First-principles data

bcc Ti
functional: r2SCAN meta-GGA
remark: doubtful: the cell is unstable against strain in DFT
elastic modulus C11: 86.95 GPa
elastic modulus C12: 123.2 GPa
elastic modulus C44: 43.11 GPa

LaN2 (Fm-3m, no. 225)
functional: GGA-PBEsol
remark: doubtful: the cell is unstable against strain in DFT
elastic modulus C11: 21.08 GPa
elastic modulus C12: 151.5 GPa
elastic modulus C44: 33.66 GPa

In2Pd5Mg (I4/mmm, no. 139)
functional: PET-MAD-S 1.6 (machine-learned potential)
elastic modulus C11: 199.1 GPa
elastic modulus C12: 39.51 GPa
elastic modulus C13: 105.4 GPa
elastic modulus C33: 152.9 GPa
elastic modulus C44: 59.85 GPa

Ni6IrFe (P4/mmm, no. 123)
functional: GGA-PBEsol
elastic modulus C11: 408.9 GPa
elastic modulus C12: 117.3 GPa
elastic modulus C13: 190.2 GPa
elastic modulus C33: 301.4 GPa
elastic modulus C44: 140.1 GPa
VRH Poisson's ratio: 0.313

ordered W0.125Mo0.875 (Fm-3m, no. 225)
functional: r2SCAN meta-GGA
remark: doubtful: the cell is unstable against strain in DFT
elastic modulus C11: 80.11 GPa
elastic modulus C12: 346.2 GPa
elastic modulus C44: -49.93 GPa

Ba2CN2H2 (P-3m1, no. 164)
functional: PET-OMat-S (machine-learned potential)
elastic modulus C11: 58.64 GPa
elastic modulus C12: 25.30 GPa
elastic modulus C13: 28.60 GPa
elastic modulus C33: 58.53 GPa
elastic modulus C44: -35.21 GPa

Mg6PdCa (P4/mmm, no. 123)
functional: PET-OMAD-S (machine-learned potential)
elastic modulus C11: 38.00 GPa
elastic modulus C12: 41.43 GPa
elastic modulus C13: 24.49 GPa
elastic modulus C33: 55.26 GPa
elastic modulus C44: 14.80 GPa

Fe2NbMg (Fm-3m, no. 225)
functional: r2SCAN meta-GGA
remark: doubtful: the cell is unstable against strain in DFT
elastic modulus C11: 80.28 GPa
elastic modulus C12: 107.7 GPa
elastic modulus C44: 60.45 GPa